At the r2SCAN+rVV10 level, BiRuO5 [P1, triclinic] shows a bulk modulus K of 28 GPa.
At the r2SCAN+U level, the (110) surface of NiAl2O4 [Imma] (remark: may be polar) shows a surface energy per unit area of 1.89 J/m^2.
According to r2SCAN+rVV10, Na2AgIn3 [Fmm2, orthorhombic] (spin-unpolarized) has an average volume per atom of 23.7 Å³/atom.
According to DFT (PBEsol), Ta3Nb5 [P4/mmm, tetragonal] (remark: 61% if the elements aren't told apart) has a dominant facet family's share of the equilibrium crystal shape (ECS) area of 40 %.
At the HSE06+D3 level, Mg2Ga2Se2S3 [P-3m1, trigonal] shows an average volume per atom of 20.5 Å³/atom.
At the DFT (r2SCAN) level, the neutral V_Pt defect in MnPt4Cu3 [I4/mmm, tetragonal] shows a vacancy-induced change in total magnetic moment of 0.01 μ_B.
At the hybrid DFT (HSE06) level, CdIn4Sb4Se [R3m, rhombohedral] shows a calculated minimum direct band gap of 0.32 eV and a calculated Eg^SOC of 0.06 eV.
According to a fit to the RPA's screening (on r2SCAN's bands), M-NdTaO4 has a range-separation parameter μ of 1.40 Å⁻¹.
According to r2SCAN+rVV10, LiScGeO4 [Pnma] has an average volume per atom of 11.2 Å³/atom.
According to r2SCAN+U ΔSCF, scaled to measurement, CaFe2O4-type CaGa2O4 has a predicted lowest Ce³⁺ 4f → 5d excitation energy of 2.95 eV.
At the PET-OMATPES, in a cluster expansion on structures that the potential relaxed and DFT didn't level, spinel MnFe2O4 shows an ordering energy ΔE_ord (CE trained on ML potential energies) of -20 meV atom⁻¹.
According to r2SCAN+rVV10, SrIn2Te2Se2 [Cccm] has a bulk modulus K of 28 GPa.
According to DFT (r2SCAN), Ba5Bi3O [Pnma, orthorhombic] has a bulk modulus K of 27 GPa.
At the DFT (r2SCAN) level, Mo2RuB2 (021) [Pnnm, orthorhombic] shows a surface energy per unit area of 3.19 J/m^2.
At the DFT (r2SCAN) level, YRh2 [Fd-3m] shows a magnetic moment per atom of 0.00 μ_B/atom.
According to DFT (r2SCAN), La18Mn8AuSb36 [C2, monoclinic] has a modulus of rigidity of 30 GPa and an elastic modulus (E) of 76 GPa.
According to DFT (r2SCAN), Mg3Ag2 (107) [I4/mmm, tetragonal] has a surface energy per unit area of 0.90 J/m^2.
According to DFT (r2SCAN), Ni3RuGe2 (102) [Pmc21, orthorhombic] (remark: on the RuGe side of (102), with the saddle 0.86 eV below the gas) has an activation barrier Ea for dissociative adsorption of H2S(g) calculated with the r2SCAN functional of 0.00 eV.
According to DFT (r2SCAN), MnPd4 [I4/m] has a largest local moment of 4.22 μ_B, a saturation magnetisation μ_0M_s of 0.00 T, an abs((N_↑ − N_↓)/(N_↑ + N_↓)) at EF of 0.00 % and a lowest energy among non-FM spin configurations, referenced to FM of -38 meV per magnetic atom.
According to RPBE, Sn3Se4 (0001) [R-3m, rhombohedral] has a RPBE ΔE_ads(*O) of 2.16 eV, a RPBE adsorption energy of CO of -0.01 eV and a RPBE adsorption energy of O relative to that of CO of 2.17 eV.
According to PBE0, spinel CoRh2O4 has a magnetic moment per atom of 0.00 μ_B/atom.
According to r2SCAN+rVV10, MgHgZn2Se4 [I-42m] has a magnetic moment per atom of 0.00 μ_B/atom.
According to DFT (PBEsol), V5GeSi2 (102) [I4/mcm, tetragonal] has a surface energy per unit area of 2.64 J/m^2.
According to r2SCAN+rVV10, Pt5B2 (20-1) [C2/c, monoclinic] has an E_vac − EF of 5.65 eV.